| formula | symmetry | theory | root-mean-square displacement of Zn along one axis at 0 K [Å] | root-mean-square displacement of Pt along one axis at 0 K [Å] | root-mean-square displacement of O along one axis at 0 K [Å] |
|---|---|---|---|---|---|
| ZnPtO3 | R-3 | DFT (r2SCAN) | 0.042 | 0.025 | 0.052 |